* Hf1 Mo1 N2 (space group Pnma): DFT (r2SCAN) average volume per atom 10.8 A^3/atom
* In1 Ru2 Ta1 (space group Fm-3m): BEEF-vdW average volume per atom 16.3 A^3/atom
* Ba2 Ca7 Se3 Te6 (space group Cm): DFT (PBEsol) average volume per atom 31.5 A^3/atom
* Al1 As1 In1 Sb1 (space group P3m1): DFT (r2SCAN) average volume per atom 28.9 A^3/atom